First-principles data

Compound, Space group, System, Functional, Result
CsKSiH₆, F-43m, "In-for-Si substitution, sublattice concentration 1/8", r²SCAN+D3(BJ)-ATM, substitution energy 3.2 eV
rubidium hexatitanate, C2/m, "neutral vacancy on the Ti sublattice (site 1 of 3), pure-element reservoirs, 42-atom supercell", HSE, formation energy 13.4 eV
Sn3PbSe2Te2, Imm2, -, r²SCAN, mean distance from Sn to its 6 nearest neighbours 3.131 Å
tungsten titanium molybdenum silicide (W₂TiMoSi₄), Pmm2, "Nb-for-W substitution (site 3 of 4), sublattice concentration 1/8", MGGAC, density of states within about 0.4 eV of the Fermi level 0.436 states/eV per atom
scandium indium gallium oxide (ScInGa₂O₆), Cm, "S-for-O substitution (next to 3 Ga), sublattice concentration 1/18", HSE, lattice constant a 12.60 Å; lattice constant b 3.250 Å; lattice constant c 6.266 Å; mean distance from the doped site to its 3 nearest neighbours 2.382 Å; change in volume per atom 3.602 %
BaAg2TiF8, P2/m, "neutral F vacancy (1-fold site), 36-atom cell, from the pure elements", GGA-PBEsol, formation energy 4.3 eV
Hf₂Fe₂IrRhAl₂, P-4m2, -, GGA-PBEsol, volume 14 Å³/atom
hafnium molybdenum nitride (HfMoN₂), P-6m2, "neutral interstitial B, 32-atom supercell", GGA-PBEsol, density of states within about 0.4 eV of the Fermi level 0.451 states/eV per atom